{"compound": "solid Al(C8H7F3NO2)3 (C8H7F3NO2 has SMILES Cc1nc(C=C([O-])C(F)(F)F)oc1C)", "system": "molecular crystal of Pbca symmetry, primitive cell containing 8 formula units", "method": "rev-vdW-DF2", "Al-O bond length (avg.) [angstrom]": 1.878, "Al-N bond length (avg.) [angstrom]": 2.034, "shortest intermolecular F···C distance [angstrom]": 2.99, "shortest intermolecular F···H distance [angstrom]": 2.45, "shortest intermolecular C···H distance [angstrom]": 2.77}